First-principles data

CaBeSi(11-24) slab (P6_3/mmc, hexagonal); r2SCAN; vacuum work function 3.67 eV
Co5B16(100) slab (Pmma, orthorhombic), non-spin-polarized; r2SCAN; vacuum work function 5.37 eV
MoTc4Si3(110) slab (Cmcm, orthorhombic); r2SCAN; vacuum work function 4.92 eV
Ta2VRe2(100) slab (Cmcm, orthorhombic); r2SCAN; vacuum work function 4.74 eV
Ta7Mo2Ga3 (P42/mmc), (116) surface; r2SCAN; vacuum work function 3.98 eV
SrSc3Te6 (C2/m), (001) surface; PBEsol; vacuum work function 3.24 eV
ordered Hf0.2Ti0.8N(310) slab (I4/m, tetragonal); r2SCAN; vacuum work function 2.57 eV
Zr3Si2 (P4/mbm), (201) surface; r2SCAN; vacuum work function 3.94 eV
BaRh2Ge2(105) slab (I4/mmm, tetragonal); PBEsol; vacuum work function 3.06 eV
Mg2AuGa8(313) slab (P4/mmm, tetragonal); r2SCAN; vacuum work function 4.17 eV
Sm2Au9Al3(111) slab (C2/c, monoclinic); r2SCAN; vacuum work function 4.44 eV
Ca3AlO (Pm-3m), (211) surface; r2SCAN; vacuum work function 2.81 eV
W3C (R-3c), (0001) surface; r2SCAN; vacuum work function 5.19 eV
TbFe6Ge4 (R-3m), (0001) surface; r2SCAN; vacuum work function 3.68 eV
Zr2Se2S (Fddd), (013) surface; r2SCAN; vacuum work function 3.92 eV
LuPtSn(100) slab (F-43m, cubic); r2SCAN; vacuum work function 4.20 eV
Li2Si (Pnma), (100) surface; r2SCAN; vacuum work function 3.00 eV
HfTi2Nb3(010) slab (C2/m, monoclinic); PBEsol; vacuum work function 4.46 eV
CaCu4Au(11-22) slab (P-6m2, hexagonal); r2SCAN; vacuum work function 3.82 eV
Cs2BaIr(041) slab (Cmcm, orthorhombic); r2SCAN+rVV10; vacuum work function 2.12 eV
ordered LiIn0.5Al0.5(01-12) slab (R-3m, rhombohedral); r2SCAN; vacuum work function 3.19 eV
TaMo2 (P-3m1), (12-31) surface; r2SCAN; vacuum work function 3.96 eV
Li5Ga2Al2(01-13) slab (P-3m1, trigonal); PBEsol; vacuum work function 4.01 eV
Hf3C(001) slab (Immm, orthorhombic); r2SCAN+rVV10; vacuum work function 3.34 eV